Computed values

1. pristine Ru(0001) slab, band of the C-H stretch of CH3 bonded to Ru and Si (the higher in wavenumber of 2 such; 2 modes per cell) at the reacting site after the step SiHMe3 → SiMe3* + H*, supercell cross-section 1.0 nm²: DFT-PBEsol (remark: the product may have lower forms) d$_{avg}$ of the bonds involved in the stretching mode 1.103 Å
2. pristine (10$\bar{1}$0) surface of wurtzite ZnO, ordered monolayer of the phosphonic acid C11H23O3P (R-PO(OH)2 → RPO3H* + H*, R = undec-10-enyl, H* on a surface anion), 3.98 molecules/nm², 2 per cell: rev-vdW-DF2 (remark: this kind of calculation missed its lab check; a proton has passed between the heads, so the equation gives their average form) height of the monolayer's topmost atom above that of the uncoated surface, excluding hydrogen atoms 13.0 Å
3. OH-terminated m-HfO$_{2}$(001) (7.6 bridging OH nm⁻²), F atom (bonded to 2 Hf of the surface) of reacted MoF6 (split into F5MoO (with O from the slab, on Hf) and F (on Hf)), surface coverage 0.95 nm⁻²: r2SCAN+rVV10 (remark: other products may be lower) shortest F–Hf bond length to the surface 2.06 Å, d$_{max}$(F–Hf_surf) 2.16 Å, height along the surface normal, measured from the adsorbate-free slab's topmost heavy atom -0.2 Å
4. F_O in amorphous In-Zn oxide (In:Zn = 1:5), at an O position whose bonds to Zn were 1.93, 1.99, 2.04 and 2.07 Å long before the defect was created: HSE06 (relaxed in HSE06) (remark: a learned potential made the glass; not checked against measurements; one site in one model; one of its charges may have a lower form; in a larger cell the conduction band may take its electrons) (+1/-1) CTL below the CBM -1.43 eV
5. platinum (Pt) [Fm$\bar{3}$m], I in an interstitial position (I$_\text{i}$), minimum-energy I site, 9 Pt in the coordination shell, with Pt dislodged from host lattice sites: DFT-r2SCAN (remark: run without spin, though r2SCAN would give the crystal moments; rough, from a coarse k-mesh) trace of the relaxation volume tensor 39.6 Å^3
6. aqueous [WO2(C6H4NO2)(OH)2]⁻, distorted octahedral, singlet, ligand bound by 1 carboxyl O and 1 ring N; ligand, in any protonation state: picolinate: B3LYP-D4/C-PCM with no outer waters O–H bond length for the most positively charged H 0.968 Å, zero-point energy correction 329.3 kJ mol⁻¹, tungsten coordination number (CN) 6
7. beta-Si3N4 [P63/m], Ir on Si's site, charge -1, spin 1, about Cs symmetry, nucleus: Si with 4 N at 1.66 to 1.75 Å, 3.06 Å from the atom with the most spin, mean of 2 alike: r2SCAN on HSE06 geometries (remark: the ground state is unsure; the isotropic part lacks core polarization) isotropic hyperfine constant a(²⁹Si) -12.5 MHz, axial component b of the ²⁹Si hyperfine tensor (A∥ = a + 2b) -0.75 MHz
8. gas-phase addition WOF4 + SiH3N(CH3)2 → W(N(CH3)2)(SiH3O)F4: ωB97X-D3(BJ) (ωB97X-V for some structures) reaction entropy change ΔS at 298 K and a pressure of 1 bar -145.0 J/(mol K), zero-point energy correction to the reaction enthalpy 2.3 kJ mol⁻¹